First-principles data

Q: What does rev-vdW-DF2 give for solid Ga3(CH2SiMe3)6(N3)3 (CH2SiMe3 has SMILES C[Si](C)(C)[CH2-]) (molecular crystal, space group P-1, 2 formula units per primitive cell)?
A: The d_avg(Ga–N) is 2.089 Å, the d_avg(Ga–C) is 1.961 Å, the minimum intermolecular C–H distance is 2.74 Å, the nearest H–H distance between neighbouring molecules is 2.20 Å and the minimum intermolecular N–H distance is 2.83 Å.